Simulation summary

Compound, Space group, Case, Theory, Remark, Surface energy per unit area [J m⁻²]
Ho2IrGa3, Cm, (11-2) surface, r2SCAN, -, 1.3
tetragonal Be4 Cd1 Pt5(001) surface, "P4/mmm, tetragonal", -, LDA, -, 1.6
hcp Tc(0001) surface, -, -, r2SCAN, -, 2.3
trigonal Nb7 S8(11-21) surface, "P3m1, trigonal", -, r2SCAN, -, 1.1
ThB2C, R-3m, (0001) surface, r2SCAN, -, 2.0
TiPtAl, P63/mmc, (10-13) surface, r2SCAN, -, 1.7
monoclinic C2H4O2SeS(11-2) surface, "Pc, monoclinic", -, r2SCAN+rVV10, may be polar, 0.3
Sc3CuSi2, Pnma, (101) surface, r2SCAN, -, 1.4
tetragonal Bi2 Fe1 Hf4(110) surface, "I4/mcm, tetragonal", -, r2SCAN, -, 0.8
cubic B12 Hf1(110) surface, "Fm-3m, cubic", -, r2SCAN, perhaps lowered by a distortion, 2.5
monoclinic S1 Sb1(110) surface, "P2_1/c, monoclinic", -, r2SCAN+rVV10, -, 0.2
triclinic Al7 Li1 N16 Ti8(132) surface, "P-1, triclinic", -, r2SCAN, -, 1.5